At the r²SCAN level, Pb<sub>3</sub>ZnSeTe<sub>3</sub> (Pm) shows an average electron effective mass of 0.29 mₑ.
At the optB86b-vdW level, Sr<sub>2</sub>SnS<sub>3</sub> (C2/c) (remark: doubtful) shows an average electron effective mass of 0.40 mₑ.
At the LDA level, Pb<sub>3</sub>Zn<sub>2</sub>Te<sub>5</sub> (I-4m2) (remark: doubtful: the gap is so narrow that the bands may be inverted) shows an average electron effective mass of 1.14 mₑ.
According to HSEsol, ZnAlSiN<sub>3</sub> (P2<sub>1</sub>) has an average electron effective mass of 0.34 mₑ.
At the vdW-DF3-opt2 level, SrMg<sub>2</sub>F<sub>6</sub> (P-31m) shows an average electron effective mass of 0.53 mₑ.
According to LDA, CdPtH<sub>6</sub> (R-3) has an average electron effective mass of 0.31 mₑ.
According to MS1, ordered SbSe<sub>0.5</sub>S<sub>1.5</sub> (Cm) has an average electron effective mass of 0.29 mₑ.
According to PBEsol, BeAgVO<sub>4</sub> (I-4) has an average electron effective mass of 1.80 mₑ.